gallium(III) oxide [R-3c], corundum structure, uniaxial tension along [10-10], all other stress components relaxed | DFT (r2SCAN) | length of the most stretched Ga–O bond at 0% tensile strain: 2.076 Å | length of the most stretched Ga–O bond at 1% tensile strain: 2.093 Å | length of the most stretched Ga–O bond at 2.5% tensile strain: 2.120 Å | length of the most stretched Ga–O bond at 5% tensile strain: 2.179 Å | length of the most stretched Ga–O bond at 7.5% tensile strain: 2.262 Å | length of the most stretched Ga–O bond at 8.8% tensile strain: 2.322 Å